First-principles data

TiMnPt2 intermetallic in No. 225 by DFT (r2SCAN) => mean atomic volume 15.4 A^3/atom
sodium aluminum arsenide (Na3AlAs2) in No. 72 by DFT (PBE) => mean atomic volume 24.8 A^3/atom